Computed values

| formula | space group | functional | result |
|---|---|---|---|
| potassium trioxochlorochromate (KCrO₃Cl) | P2₁/c | HSE06 | calculated min. direct gap 4.35 eV; calculated Eg^SOC 4.35 eV |
| ordered Hf₀.₅Zr₀.₅O₂ | Cmmm | HSE06 | calculated min. direct gap 5.30 eV; calculated Eg^SOC 5.30 eV; calculated SOC-corrected minimum direct gap 5.30 eV |